Simulation summary

formula & space group & method & magnetization M [μ_B/atom] \\
\hline
MgCs$_{2}$H$_{4}$ & C2/m, #12 & r²SCAN+rVV10 & 0.00 \\
ordered KSn$_{0.5}$Ge$_{0.5}$Sb & R3m, #160 & r²SCAN+rVV10 & 0.00 \\
AuKC$_{3}$ & P$\bar{3}$m1, #164 & r²SCAN+rVV10 & 0.00 \\
Ca$_{2}$Ge$_{3}$Te$_{5}$ & Cm, #8 & r2SCAN & 0.00 \\
Sn$_{2}$CuNi & P$\bar{3}$m1, #164 & r2SCAN & 0.00 \\
Bi$_{4}$PdCaNa$_{2}$ & P4/nmm, #129 & r²SCAN+rVV10 & 0.00 \\
ordered Cs$_{2}$Mg$_{0.5}$Zn$_{0.5}$O$_{2}$ & I222, #23 & r2SCAN & 0.00 \\
ScMgS$_{2}$ & R$\bar{3}$m, #166 & r2SCAN & 0.00 \\
HfRb$_{2}$Se$_{3}$ & Cmcm, #63 & r²SCAN+rVV10 & 0.00 \\
LaB$_{3}$C$_{3}$ & Amm2, #38 & r2SCAN & 0.00 \\
AlPt$_{3}$ & Pm$\bar{3}$m, #221 & r²SCAN+rVV10 & 0.00 \\
lithium metagermanate & Cmc2$_{1}$, #36 & HSE06 & 0.00 \\
Au$_{2}$ScLiSb$_{2}$ & P$\bar{4}$m2, #115 & r²SCAN+rVV10 & 0.00 \\
rhombohedral Sn$_{2}$K$_{2}$O$_{3}$ & R$\bar{3}$m, #166 & r2SCAN & 0.00 \\
CsF3 & Cmcm & r2SCAN & 0.00 \\
Sr2ScAsS2 & I4/mmm & r2SCAN & 0.00 \\
K3Cd2ZnSb3 & Cmcm & r²SCAN+rVV10 & 0.00 \\
NbNaOF$_{4}$ & Cc, #9 & r²SCAN+rVV10 & 0.00 \\
AgZn2InSe4 & I-42m & r2SCAN & 0.00 \\
Cu$_{4}$KAs$_{2}$ & R$\bar{3}$m, #166 & r2SCAN & 0.00 \\
Pd$_{3}$Si & I4/mcm, #140 & PBEsol & 0.00 \\
CoCuO$_{2}$ & P6$_{3}$/mmc, #194 & r2SCAN & 0.00 \\
Ni$_{2}$BaSb$_{2}$ & I4/mmm, #139 & r2SCAN & 0.00 \\
PtNaCs$_{2}$H$_{5}$ & P4/mmm, #123 & r²SCAN+rVV10 & 0.00 \\
NbPdSbO$_{5}$ & Pm, #6 & r²SCAN+rVV10 & 0.00 \\
TaNCl$_{2}$ & Imm2, #44 & r²SCAN+rVV10 & 0.00 \\
Au$_{3}$Rb$_{3}$As$_{2}$ & R$\bar{3}$m, #166 & r²SCAN+rVV10 & 0.00 \\
SnRaS$_{2}$ & P$\bar{1}$, #2 & r²SCAN+rVV10 & 0.00 \\
scandium(III) chromate & Pbcn, #60 & r2SCAN & 0.00 \\
Ti2MoSn & Cmcm & r2SCAN & 0.00 \\
LN-type zinc tin trioxide & - & r2SCAN & 0.00 \\
WHfC$_{2}$ & P6$_{3}$/mmc, #194 & PBEsol & 0.00 \\